First-principles data

We ran transition-state theory on HSE06-D3(BJ)//r²SCAN+rVV10 on the reaction C3H9Si* + H2 → C3H10Si + H* at a full inhibitor layer of (diethylamino)trimethylsilane (bound by SiMe3(NEt2) + H* → SiC3H9* + C4H11N; 2.7 per nm²) on amorphous Al2O3 with 7.2 OH per nm² (1.11 nm² cell, gas at 10 Pa) (remark: r2SCAN+rVV10 missed its lab check on layers' densities and losses; one patch of a glass that a learned potential made; the slab has a lower form; with estimated vibrations) and found that its common logarithm of the net per-site reaction rate in s⁻¹ at 150 °C, competition from other reactions ignored is -23.8, its common logarithm of the net per-site reaction rate in s⁻¹ at 250 °C, competition from other reactions ignored is -18.8, its common logarithm of the net per-site reaction rate in s⁻¹ at 350 °C, competition from other reactions ignored is -15.4 and its common logarithm of the net per-site reaction rate in s⁻¹ at 450 °C, competition from other reactions ignored is -12.9.

When the reaction [C2H5O]* + HfCp(NMe2)3 → NMe2* + [C2H5O]Hf(C5H5)(NMe2)2 (HfCp(NMe2)3 = (cyclopentadienyl)tris(dimethylamido)hafnium) at a full inhibitor layer of ethanol (bound by EtOH + OH* → C2H5O* + H2O; 5.9 per nm²), less one molecule per cell, on amorphous HfO2 surface with an OH density of 6.7 nm⁻² (1.19 nm² cell, gas at 10 Pa) is calculated with transition-state theory on optB88-vdW//r²SCAN+rVV10 (remark: not checked against measurements; a higher saddle may lie on the way; from a constrained structure, not a true saddle; in the adsorbed product the ligand only bridges to the surface; one patch of a glass that a learned potential made; other bonds change too; the constraint may raise the top; the separated products may be too high; with estimated vibrations), the common logarithm of the net per-site reaction rate in s⁻¹ at 150 °C, competition from other reactions ignored is -31.0, the common logarithm of the net per-site reaction rate in s⁻¹ at 250 °C, competition from other reactions ignored is -26.4 and the common logarithm of the net per-site reaction rate in s⁻¹ at 350 °C, competition from other reactions ignored is -23.3.

We ran transition-state theory on optB88-vdW//r²SCAN+rVV10 on the reaction O-H* + Hf(MeCp)2Me2 → O-Hf(MeCp)Me2* + MeCpH (Hf(MeCp)2Me2 = dimethylbis(methylcyclopentadienyl)hafnium) on beta-Si3N4 (0001) with 6.0 OH and 6.0 NH groups per nm² (1.50 nm² cell, gas at 10 Pa) (remark: r2SCAN+rVV10 missed its lab check on sticking probabilities; a lower path may exist; the slab has a lower form; with estimated vibrations) and found that its common logarithm of the net per-site reaction rate in s⁻¹ at 150 °C, competition from other reactions ignored is -9.9, its common logarithm of the net per-site reaction rate in s⁻¹ at 250 °C, competition from other reactions ignored is -8.3, its common logarithm of the net per-site reaction rate in s⁻¹ at 350 °C, competition from other reactions ignored is -7.3 and its common logarithm of the net per-site reaction rate in s⁻¹ at 450 °C, competition from other reactions ignored is -6.5.

We ran transition-state theory on HSE06-D3(BJ)//r²SCAN+rVV10 on the reaction O-H* + HfCl4 → O-HfCl3* + HCl at a full inhibitor layer of butyl(dimethylamino)dimethylsilane (bound by SiMe2(nBu)(NMe2) + H* → SiC6H15* + C2H7N; 2.1 per nm²) on amorphous SiO2 surface with an OH density of 4.1 nm⁻² (1.45 nm² cell, gas at 10 Pa) (remark: not checked against measurements; an unconfirmed saddle; one patch of a glass that a learned potential made; the separated products may be too high; the slab has a lower form; with estimated vibrations) and found that its common logarithm of the net per-site reaction rate in s⁻¹ at 150 °C, competition from other reactions ignored is 0.1, its common logarithm of the net per-site reaction rate in s⁻¹ at 250 °C, competition from other reactions ignored is 0.0 and its common logarithm of the net per-site reaction rate in s⁻¹ at 350 °C, competition from other reactions ignored is 0.0.

We ran transition-state theory on r²SCAN+rVV10 on the reaction HfCl4 → HfCl3* + Cl* at a full inhibitor layer of ethanol (bound by EtOH → C2H5O* + ½ H2; 6.7 per nm²) on clean W(110) (1.48 nm² cell, gas at 10 Pa) (remark: not checked against measurements; a product has no bond to the surface, and might desorb; from a constrained structure, not a true saddle; includes a rearrangement of the surface; the inhibitors move aside, over an unknown barrier; the top may be a constrained point on the way into the layer; with estimated vibrations) and found that its common logarithm of the net per-site reaction rate in s⁻¹ at 150 °C, competition from other reactions ignored is -9.6, its common logarithm of the net per-site reaction rate in s⁻¹ at 250 °C, competition from other reactions ignored is -7.9 and its common logarithm of the net per-site reaction rate in s⁻¹ at 350 °C, competition from other reactions ignored is -6.7.

We ran transition-state theory on rev-vdW-DF2//r²SCAN+rVV10 on the reaction HfCp(NMe2)3 → C11H22HfN3* + H* (by C-H scission; HfCp(NMe2)3 = (cyclopentadienyl)tris(dimethylamido)hafnium) at a full inhibitor layer of N,N-dimethylaniline (bound by PhNMe2 → C8H10N* + ½ H2; 1.9 per nm²) on clean Ru(0001) (1.57 nm² cell, gas at 10 Pa) (remark: not checked against measurements; a product has no bond to the surface, and might desorb; assumes that the H is carried off; with estimated vibrations) and found that its common logarithm of the net per-site reaction rate in s⁻¹ at 150 °C, competition from other reactions ignored is -14.3, its common logarithm of the net per-site reaction rate in s⁻¹ at 250 °C, competition from other reactions ignored is -12.9 and its common logarithm of the net per-site reaction rate in s⁻¹ at 350 °C, competition from other reactions ignored is -11.9.

When the reaction [C2H5O]* + MoOCl4 → Cl* + [C2H5O]MoOCl3 at a full inhibitor layer of ethanol (bound by EtOH → C2H5O* + ½ H2; 6.7 per nm²), less one molecule per cell, on bare TiN(100) (1.78 nm² cell, gas at 10 Pa) is calculated with transition-state theory on rev-vdW-DF2//r²SCAN+rVV10 (remark: not checked against measurements; no saddle was found; the adsorbed product is only the whole precursor, with a bridging ligand; the products lie above the transition state; with estimated vibrations), the common logarithm of the net per-site reaction rate in s⁻¹ at 250 °C, competition from other reactions ignored is 3.3, the common logarithm of the net per-site reaction rate in s⁻¹ at 400 °C, competition from other reactions ignored is 4.1 and the common logarithm of the net per-site reaction rate in s⁻¹ at 550 °C, competition from other reactions ignored is 4.1.

When the reaction TaCl5 → TaCl4* + Cl* on clean Cu(111) (0.88 nm² cell, gas at 10 Pa) is calculated with transition-state theory on rev-vdW-DF2//r²SCAN+rVV10 (remark: this method missed its lab check on sticking probabilities; the product can fall back, so it assumes a further step that takes 1 s), the common logarithm of the net per-site reaction rate in s⁻¹ at 150 °C, competition from other reactions ignored is 1.8, the common logarithm of the net per-site reaction rate in s⁻¹ at 250 °C, competition from other reactions ignored is -1.0, the common logarithm of the net per-site reaction rate in s⁻¹ at 350 °C, competition from other reactions ignored is -2.9 and the common logarithm of the net per-site reaction rate in s⁻¹ at 450 °C, competition from other reactions ignored is -4.2.

We ran transition-state theory on ωB97M-V//r²SCAN+rVV10 on the reaction O-H* + MoO2(acac)2 → O-MoO(OH)(acac)2* (MoO2(acac)2 = bis(acetylacetonato)dioxomolybdenum) on amorphous MoO3, OH coverage 4.1 nm⁻² (native MoOx model) (1.46 nm² cell, gas at 10 Pa) (remark: r2SCAN+rVV10 missed its lab check on sticking probabilities; an upper limit; from a constrained structure, not a true saddle; one patch of a glass that a learned potential made; the product can fall back, so it assumes a further step that takes 1 s; with estimated vibrations) and found that its common logarithm of the net per-site reaction rate in s⁻¹ at 150 °C, competition from other reactions ignored is -14.8, its common logarithm of the net per-site reaction rate in s⁻¹ at 250 °C, competition from other reactions ignored is -13.0, its common logarithm of the net per-site reaction rate in s⁻¹ at 350 °C, competition from other reactions ignored is -13.5 and its common logarithm of the net per-site reaction rate in s⁻¹ at 450 °C, competition from other reactions ignored is -14.0.

When the reaction Ru(tmm)(CO)3 → Ru(tmm)(CO)2* + CO (Ru(tmm)(CO)3 = tricarbonyl(trimethylenemethane)ruthenium) on Si(100)-(2×1), with one H on each dimer atom (1.18 nm² cell, gas at 10 Pa) is calculated with transition-state theory on rev-vdW-DF2//r²SCAN+rVV10 (remark: this method missed its lab check on sticking probabilities; with estimated vibrations), the common logarithm of the net per-site reaction rate in s⁻¹ at 150 °C, competition from other reactions ignored is -15.5, the common logarithm of the net per-site reaction rate in s⁻¹ at 250 °C, competition from other reactions ignored is -12.4, the common logarithm of the net per-site reaction rate in s⁻¹ at 350 °C, competition from other reactions ignored is -10.3 and the common logarithm of the net per-site reaction rate in s⁻¹ at 450 °C, competition from other reactions ignored is -8.7.